DFT results

- MgSn$_{2}$PbTe$_{4}$ (space group P2/m): PET-MAD-S 1.6 (machine-learned potential) (remark: without LO-TO splitting) ω$_{max}$(Γ) 164 cm⁻¹
- FeInO$_{4}$ (space group P2$_{1}$/c), at the lattice parameters of RuInO$_{4}$: PBEsol total magnetic moment per atom 0.5 μ_B/atom
- CrCo$_{6}$Sn (space group P4/mmm): PET-OMat-S (machine-learned potential) C44 129.2 GPa, Poisson's ratio from the Hill-averaged bulk and shear moduli 0.230, v$_{L}$ (polycrystal) 5.639 km s⁻¹, transverse sound velocity v$_{t}$ of the polycrystalline aggregate 3.341 km s⁻¹, Debye characteristic temperature from elastic data 485.7 K
- SnZnSe$_{2}$ (space group I-42d): PBEsol mass per unit volume 5.786 g/cm^3, mean nearest-neighbor separation 2.561 Å, lattice constant a 6.971 Å, unit-cell edge length c 8.080 Å, average distance from the Sn site to its 4 nearest neighbors 2.911 Å
- C$_{4}$N$_{5}$S$_{3}$ (space group P-1), external pressure of 4 GPa: LDA D(E) averaged from about 0.4 eV below to about 0.4 eV above E$_{F}$ 0.139 states/eV per atom
- MoRh$_{3}$Al$_{2}$ (space group P4/mmm), under uniaxial strain of +1.5% in the [001] direction: MACE-MPA-0 (machine-learned potential) atomic volume 14 Å3/atom
- Hf3Ni3Ge2Si (space group P-62m), +3.6% biaxial strain in the (10-10) plane, other dimensions held: r2SCAN (remark: doubtful) energy relative to the unstrained structure 43.47 meV/atom
- Co$_{2}$NiAl$_{2}$ (space group R3m): HSE06 D(E) averaged from about 0.2 eV below to about 0.2 eV above E$_{F}$ 0.345 states/eV per atom, spin polarization ratio near the Fermi energy -39.81 %, maximum local spin moment 1.926 μ_B
- Pd$_{2}$Ir$_{3}$Ni$_{2}$ (space group R3m): r2SCAN+rVV10 D(E) averaged from about 0.2 eV below to about 0.2 eV above E$_{F}$ 1.206 states/eV per atom
- MgHg2Zn3Te6 (space group P3m1): r2SCAN atomic volume 32 Å3/atom
- ZrS3 (space group Cmcm), at 4.5 GPa: optB86b-vdW (remark: doubtful: the k-points may have missed a band edge, or a crossing of bands) CBM effective mass 0.75 mₑ
- alpha-stannous oxide (space group P4/nmm), [001]–[110] shear strain: +2.4%: r2SCAN+D3(BJ) mean nearest-neighbor separation 2.215 Å, minimum first-shell coordination distance d$_{min}$ of O 2.215 Å, longest O bond length in the first coordination shell 2.218 Å